{"compound": "Hg2OCl", "space_group": "C2/c", "method": "HSE06", "E_form [eV/atom]": -0.45}
{"compound": "FeSeS", "space_group": "Pmn21", "method": "r2SCAN", "E_form [eV/atom]": -0.39}
{"compound": "CrWBr6", "space_group": "P-31m", "method": "r2SCAN+rVV10", "E_form [eV/atom]": -0.74}
{"compound": "Au3In", "space_group": "I4/mmm", "method": "r2SCAN", "E_form [eV/atom]": -0.13}
{"compound": "IrPSe", "space_group": "Pbca", "method": "HSE06+D3", "E_form [eV/atom]": -0.87}
{"compound": "Ra2CdWO6", "space_group": "P-3m1", "method": "r2SCANh", "E_form [eV/atom]": -2.36}
{"compound": "BeP3", "space_group": "I-42d", "method": "r2SCAN", "E_form [eV/atom]": -0.04}
{"compound": "dihafnium sulfide", "space_group": "P63/mmc", "system": "no spin", "method": "HSE06+D3", "E_form [eV/atom]": -1.27}
{"compound": "trisodium vanadate", "space_group": "Pmn21", "lab value": "Na3VO4 (phase not stated): formation enthalpy = -2.278 eV/atom (298 K)", "method": "r2SCAN", "E_form [eV/atom]": -2.34}
{"compound": "gadolinium borate", "space_group": "Pnma", "method": "r2SCAN", "E_form [eV/atom]": -3.27}
{"compound": "lanthanum cobalt manganite", "space_group": "C2/m", "method": "PBE", "E_form [eV/atom]": -2.44}
{"compound": "NiB7P9", "space_group": "P3m1", "method": "r2SCAN", "E_form [eV/atom]": -0.40}
{"compound": "NaRuF6", "space_group": "R-3", "method": "r2SCAN", "E_form [eV/atom]": -2.33}
{"compound": "Ba2ZnTeO6", "space_group": "Fm-3m", "method": "r2SCAN", "E_form [eV/atom]": -2.21}
{"compound": "Rb2FeI2Br2", "space_group": "P21212", "method": "r2SCAN+U", "E_form [eV/atom]": -1.33}
{"compound": "LaIr2SnSi", "space_group": "P4/nmm", "method": "PBE", "E_form [eV/atom]": -0.74}